DFT results

We ran EAM (force field) on W5Al (space group C2/m) and found that its bulk modulus is 231 GPa.